compound & symmetry & case & theory & remark & result \\
\hline
BaMg2P2 & #164 & interstitial Mg & DD-RSH-CAM & further charges may be stable & transition level above valence band (+2/+1) 1.88 eV; transition level below conduction band (+2/+1) 0.11 eV; transition level above valence band (+1/0) 1.96 eV; transition level below conduction band (+1/0) 0.03 eV \\
Ca6RuO8 & Fm-3m & (210) surface, ending in O over Ca4O2, from the bulk band edges & r2SCAN & - & ionization potential 2.24 eV \\